Calculated properties

PBE+U predicts that FeCl3 (space group R-3) has a mass density of 2.37 g/cm3. Experimentally, FeCl3 (hexagonal, R-3) has a density of 2.9 g/cm³ (298 K).
r2SCAN+U predicts that the cesium cobalt oxide Cs₅Co₂O₇ (space group P2₁, no. 4) has a mass density of 4.33 g/cm3 and an energy relative to the most stable decomposition products of 64 meV atom⁻¹.
r²SCAN gives trilithium heptaphosphide (space group P6₃, no. 173) a mass density of 1.68 g/cm3, an energy relative to the most stable decomposition products of 37 meV atom⁻¹ and a cohesive energy of the solid of 3.24 eV/atom.
r2SCAN+D4 gives rhombohedral BiAlO3 (space group R3c) a mass density of 8.57 g/cm3 and an energy relative to the most stable decomposition products of 38 meV atom⁻¹. Experiment gives it a density of 8.201 g/cm³ (perovskite, from unit-cell volume).
r²SCAN predicts that the yttrium iron carbide YFeC₂ (space group Amm2, no. 38) has a mass density of 5.63 g/cm3, an energy relative to the most stable decomposition products of 28 meV atom⁻¹, a cohesive energy of the solid of 6.29 eV/atom and an electronic density of states at the Fermi level N(EF) of 0.04 per eV per atom.
r2SCAN+U predicts that the cadmium manganese oxide CdMnO₂ (space group C2/m, no. 12) has a mass density of 6.86 g/cm3 and an energy relative to the most stable decomposition products of 27 meV atom⁻¹.
r²SCAN predicts that CoSeS (space group P2₁3, no. 198) has a mass density of 6.07 g/cm3, an energy relative to the most stable decomposition products of 24 meV atom⁻¹, a cohesive energy of the solid of 3.78 eV/atom and an electronic density of states at the Fermi level N(EF) of 0.29 per eV per atom.
PBE gives BaSbBr (space group Pnma, no. 62) a mass density of 5.03 g/cm3 and a cohesive energy of the solid of 3.44 eV/atom.
r2SCAN+rVV10 predicts that the sodium iron sulfide NaFe₄S₄ (space group Cm, no. 8) has a mass density of 3.55 g/cm3, an energy relative to the most stable decomposition products of 49 meV atom⁻¹ and a cohesive energy of the solid of 4.29 eV/atom.
r²SCAN predicts that intermetallic Sr₂Bi₃ (space group Pnna, no. 52) has a mass density of 7.44 g/cm3, an energy relative to the most stable decomposition products of -10 meV atom⁻¹, a cohesive energy of the solid of 2.93 eV/atom and an electronic density of states at the Fermi level N(EF) of 0.26 per eV per atom.
r²SCAN predicts that intermetallic HfPt₅ (space group F4̄3m, no. 216) has a mass density of 19.27 g/cm3, an energy relative to the most stable decomposition products of 235 meV atom⁻¹, a cohesive energy of the solid of 6.36 eV/atom and an electronic density of states at the Fermi level N(EF) of 0.42 per eV per atom.
r²SCAN predicts that iridium sesquisulfide (space group Pbcn, no. 60) has a mass density of 10.10 g/cm3 and a cohesive energy of the solid of 5.13 eV/atom. Measurements on Ir2S3 (Pbcn) find a density of 10.2 g/cm³ and a cohesive energy of 5.06 eV per atom.